With r2SCAN meta-GGA, we obtain for SnNaF<sub>5</sub> (C2/c, #15) an energy separation between the two highest valence bands of 0.00 eV.